{"formula": "Hf₆Zr₂N", "sg": "Fm3̄m", "xc": "r2SCAN", "remark": "metallic, and in good metals electrons carry most of the heat", "B/G ratio": 2.14, "v_l [km/s]": 4.04, "speed of sound (transverse waves) [km/s]": 2.17, "Debye velocity [km/s]": 2.42, "Debye characteristic temperature [K]": 264, "theoretical minimum κ_L [W/mK]": 0.63}
{"formula": "Sc4CNS2", "sg": "P-3m1", "xc": "r2SCAN", "remark": "metallic, and in good metals electrons carry most of the heat", "B/G ratio": 1.38, "v_l [km/s]": 8.56, "speed of sound (transverse waves) [km/s]": 5.20, "Debye velocity [km/s]": 5.75, "Debye characteristic temperature [K]": 696, "theoretical minimum κ_L [W/mK]": 1.7}
{"formula": "Y₈NiPd₂", "sg": "C2/m", "xc": "r2SCAN", "remark": "metallic, and in good metals electrons carry most of the heat", "B/G ratio": 2.50, "v_l [km/s]": 3.87, "speed of sound (transverse waves) [km/s]": 1.98, "Debye velocity [km/s]": 2.21, "Debye characteristic temperature [K]": 222, "theoretical minimum κ_L [W/mK]": 0.49}
{"formula": "Ti₆MnFe", "sg": "I4/mmm", "xc": "r2SCAN", "remark": "metallic, and in good metals electrons carry most of the heat", "B/G ratio": 2.26, "v_l [km/s]": 6.17, "speed of sound (transverse waves) [km/s]": 3.25, "Debye velocity [km/s]": 3.64, "Debye characteristic temperature [K]": 438, "theoretical minimum κ_L [W/mK]": 1.2}
{"formula": "Al₂(B₃O₇)(OH)", "sg": "Pnma", "xc": "r2SCAN", "B/G ratio": 1.82, "v_l [km/s]": 5.95, "speed of sound (transverse waves) [km/s]": 3.36, "Debye velocity [km/s]": 3.73, "Debye characteristic temperature [K]": 479, "theoretical minimum κ_L [W/mK]": 1.3}
{"formula": "Sr₆YMn(BO₃)₆", "sg": "P1̄", "xc": "r²SCAN+U", "B/G ratio": 1.87, "v_l [km/s]": 5.87, "speed of sound (transverse waves) [km/s]": 3.28, "Debye velocity [km/s]": 3.65, "Debye characteristic temperature [K]": 471, "theoretical minimum κ_L [W/mK]": 1.3}
{"formula": "AuAl₅S₈", "sg": "F4̄3m", "xc": "r2SCAN", "B/G ratio": 2.55, "v_l [km/s]": 6.22, "speed of sound (transverse waves) [km/s]": 3.16, "Debye velocity [km/s]": 3.54, "Debye characteristic temperature [K]": 399, "theoretical minimum κ_L [W/mK]": 1.0}
{"formula": "La₅AuZn₄", "sg": "P4/mmm", "xc": "r2SCAN", "remark": "metallic, and in good metals electrons carry most of the heat", "B/G ratio": 2.08, "v_l [km/s]": 3.47, "speed of sound (transverse waves) [km/s]": 1.88, "Debye velocity [km/s]": 2.10, "Debye characteristic temperature [K]": 210, "theoretical minimum κ_L [W/mK]": 0.45}